First-principles data

r2SCAN gives orthorhombic Hf3InN in Cmcm a calculated band gap with spin-orbit coupling of 0.00 eV. r2SCAN gives monoclinic Y4PtTeS2 in P2/m a unscreened plasma energy of free electrons of 3.00 eV, a least unscreened plasma energy over polarisations of 2.50 eV, a lowest plasmon of 15.64 eV, a sunlight absorbed by an opaque piece of 57 %, a daylight through a 10 nm film of 57 % and a width of hyperbolic range of 0.00 eV. r2SCAN gives tetragonal Ni7ZnP2 in I4/mmm a permittivity at 633 nm (ε1) of -5.4 and a permittivity at 633 nm (ε2) of 19. r2SCAN predicts that CrTh2N3 in Immm has a mean Bader charge (Cr) of 0.89 e, a mean Bader charge (Th) of 2.23 e and a mean Bader charge (N) of -1.78 e. r²SCAN+rVV10 gives triclinic C10H10FNO3S in P-1 an electrons per atom (filled shells, C 2p) of 2.7, a band centre from the valence band top (filled shells, C 2p) of -5.15 eV, an electrons per atom (filled shells, H 1s) of 0.6, a band centre from the valence band top (filled shells, H 1s) of -5.65 eV, an electrons per atom (filled shells, O 2p) of 4.7 and a band centre from the valence band top (filled shells, O 2p) of -3.41 eV. r²SCAN+rVV10 predicts that orthorhombic Pb6O4(BO3)(NO3) in Pmmn has a formation energy of -1.34 eV per atom. r²SCAN+rVV10 shifted to the HSE06 gap predicts that orthorhombic Ba2ZnHfSe5 in Cmc2_1 has a refractive index at 589 nm (along a) of 2.90, a refractive index at 589 nm (along b) of 2.81 and a refractive index at 589 nm (along c) of 2.69. r2SCAN gives monoclinic Eu3Zr(PO4)4 in Cm a net magnetic moment of 0.79 μB per atom. r²SCAN+rVV10 gives cubic Cs2KTlCl6 in Fm-3m a distance to the next valence band of 0.00 eV. r2SCAN gives orthorhombic TiV6W in Amm2 a states at the Fermi level of 1.21 per eV per atom. r²SCAN+U gives Ra4CaMn2MoO12 in R3m a hole mass (in the ab plane) of 17 m_e. r2SCAN predicts that orthorhombic Sc9Ni5Ge8 in Immm has a permittivity at 633 nm (ε1) of 1.4 and a permittivity at 633 nm (ε2) of 17. r2SCAN gives tetragonal Sc4MgPd3 in P4/mmm a mean interband ε2 from 800 to 2500 nm of 27. r²SCAN+rVV10 predicts that NaScIn2Br6 in R3 has a quadrupole coupling size (Sc) of 1.54 MHz and a highest NQR line (Sc) of 0.330 MHz. r2SCAN gives orthorhombic Ni2RuIr2 in Immm an electrons per atom (filled shells, Ni 3d) of 8.8, a band centre from the Fermi level (filled shells, Ni 3d) of -2.11 eV, an electrons per atom (filled shells, Ru 4d) of 7.2, a band centre from the Fermi level (filled shells, Ru 4d) of -3.49 eV, an electrons per atom (filled shells, Ir 5d) of 7.9 and a band centre from the Fermi level (filled shells, Ir 5d) of -3.75 eV. r2SCAN predicts that ScHfCr4 in F222 has a sizes of spin moments (with spin-orbit coupling, Cr) of 2.88 μB.